TiCpCl3 adsorbed on Si-terminated C54-TiSi2(111) precovered with 17.6 Ti per nm² (surface cell area 1.36 nm²) was studied in rev-vdW-DF2 (remark: the program warned about an electronic state; an adsorbed state may be short-lived; it may split as it lands), where its shortest bond from adsorbate Ti to surface Ti equals 2.78 Å, its d(C_ads–Ti_surf), shortest equals 2.40 Å, its d(Cl_ads–Ti_surf), shortest equals 2.39 Å, its longest intra-adsorbate Ti-C bond length equals 2.44 Å, its longest C-C bond length in the adsorbate equals 1.44 Å and its longest intra-adsorbate Ti-Cl bond length equals 2.72 Å.